* B-type Lu2O3, (100) face, 4.5 Å thin film: CHGNet 0.3.0 (machine-learned potential) surface formation energy 1.13 J m⁻²
* LaIrZn (space group P-6m2), (11-20) surface, 6.5 Å film: GAM surface formation energy 0.91 J m⁻²
* Ga2AsSb (space group P2_1), (100) face, 11.4 Å thin film: HSE06 hybrid DFT (remark: doubtful: it includes the strain energy of another functional's geometry) surface formation energy 0.20 J m⁻²
* SrPdCuAsSb (space group P4/nmm), (100) face, 4.5 Å thin film: PET-OMat-S (machine-learned potential) surface formation energy 0.55 J m⁻²